orthorhombic NbCoTe2 (Cmce, orthorhombic) / DFT (LDA) (remark: doubtful: it includes the strain energy of another functional's geometry) / formation energy from the elements: -0.42 eV per atom
La6SbBi3As2 (C2) / vdW-DF2 / DOS within ~0.4 eV of E_F: 0.197 states/eV per atom
Sc8C5 (C2/m), neutral Sc vacancy (site 3 of 3), 26-atom cell, Sc-rich / DFT (PBEsol) / defect formation enthalpy ΔH_f: 4.42 eV
(100)-oriented tetragonal ScNbSi surface (P4/nmm, tetragonal), 7.7 Å thin film / DFT (r2SCAN) / surface energy σ: 2.04 J/m^2